At the transition-state theory on HSE06-D3(BJ)//r2SCAN+rVV10 level, tris(methylcyclopentadienyl)yttrium adsorbed on a full inhibitor layer of (dimethylamino)trimethylsilane (bound by SiMe3(NMe2) + H* → SiC3H9* + C2H7N; 2.8 per nm²) on amorphous SiO2 with 4.1 OH/nm² (supercell area of 1.45 nm²) (remark: not checked against measurements; one patch of a glass that a learned potential made; the slab has a lower form; with estimated vibrations) shows an Arrhenius activation energy of molecular desorption at 250 °C of 0.70 eV, a log10[k_des,mol (s⁻¹)] at 150 °C of 9.9, a log10[k_des,mol (s⁻¹)] at 250 °C of 11.5 and a log10[k_des,mol (s⁻¹)] at 350 °C of 12.6.
According to transition-state theory on r2SCAN+rVV10, the reaction Ru(EtCp)2 → Ru(EtCp)* + EtCp* (Ru(EtCp)2 = bis(ethylcyclopentadienyl)ruthenium) at a full inhibitor layer of (dimethylamino)trimethylsilane (bound by SiMe3(NMe2) → SiC5H14N* + ½ H2; 2.0 per nm²), less one molecule per cell, on bare Rh(111) (0.99 nm² cell, gas at 10 Pa) (remark: not checked against measurements; crowded by its periodic images; from a constrained structure, not a true saddle; r2SCAN+rVV10's magnetism here may be an artefact; with estimated vibrations) has a base-10 logarithm of the per-site net rate in s⁻¹ at 150 °C, assuming no competing reactions of -2.2, a base-10 logarithm of the per-site net rate in s⁻¹ at 250 °C, assuming no competing reactions of -2.0 and a base-10 logarithm of the per-site net rate in s⁻¹ at 350 °C, assuming no competing reactions of -1.9.